Calculated properties

Task: estimate the PBEsol result for tetragonal Mo$_{2}$WNb$_{2}$ (space group I4/mmm, tetragonal) (-4.5% uniaxial strain along [100]).
Answer: theoretical band-gap energy 0.00 eV

Task: estimate the r2SCAN result for Zr6CN5 (space group P2/m) (+3.6% uniaxial strain along [100], other dimensions held).
Answer: density of states within about 0.4 eV of the Fermi energy 0.303 states/eV per atom, energy relative to the unstrained structure 21.13 meV/atom and σ (uniaxial, tension positive) 15.01 GPa

Q: What does rev-vdW-DF2 give for trigonal Ge$_{2}$VSbTe$_{5}$ (space group P3m1, trigonal)?
A: The formation energy is -0.11 eV atom⁻¹.

Q: What does PBEsol give for monoclinic Nb$_{3}$TaAs$_{2}$P$_{2}$ (space group Cm, monoclinic) (-1% biaxial strain in the (001) plane)?
A: The energy relative to the unstrained structure is 3.183 meV/atom and the average in-plane stress (σ$_{xx}$ + σ$_{yy}$)/2 (tensile > 0) is -3.083 GPa.

Task: estimate the PBE result for α-quartz GeO$_{2}$ (-1% biaxial strain in the (10-10) plane).
Answer: average electron effective mass 0.42 m_e

Task: estimate the PBEsol result for WC-type NbN (+0.75% shear strain between [0001] and [1-100]).
Answer: mean nearest-neighbour distance 2.204 Å, minimum first-shell coordination distance d$_{min}$ of Nb 2.204 Å and distance from niobium to the furthest atom in its first coordination sphere 2.220 Å

Task: estimate the PBEsol result for trigonal ZrHf$_{2}$Ba$_{3}$O$_{9}$ (space group P$\bar{3}$m1, trigonal).
Answer: density 7.654 g/cm^3, mean nearest-neighbour distance 2.258 Å, a 5.900 Å, c lattice constant 7.226 Å and mean distance d$_{avg}$ of the 6 nearest atoms from the Zr site 2.089 Å

Q: What does PET-OMAD-S (machine-learned potential) give for monoclinic GaScY$_{6}$N$_{8}$ (space group C2/m, monoclinic)?
A: The average volume per atom is 13.3 A^3/atom.

Q: What does PBEsol give for orthorhombic TiOHCl (space group Pmm2, orthorhombic) (+0.8% biaxial strain in the (001) plane)?
A: The density of states within about 0.2 eV of the Fermi energy is 0.418 states/eV per atom, the Fermi-surface average of v$_{F}$ is 2.240 10⁵ m/s, the electron spin polarization in an energy window around E$_{F}$ is -5.53 %, the highest spin moment of any atom is 0.867 μ_B, the energy relative to the unstrained structure is 0.604 meV/atom and the average in-plane stress (σ$_{xx}$ + σ$_{yy}$)/2 (tensile > 0) is 1.220 GPa.

Q: What does PBE give for trigonal CdPbSe$_{2}$ (space group P3m1, trigonal)?
A: The average volume per atom is 34.8 A^3/atom.

Q: What does PBE+U give for orthorhombic MnCuF$_{4}$ (space group Cmmm, orthorhombic)?
A: The net spin moment is 0.67 μ_B/atom.

Task: estimate the MACE-MPA-0 (machine-learned potential) result for cubic ZnReTaMg (space group F$\bar{4}$3m, cubic).
Answer: incompressibility 162 GPa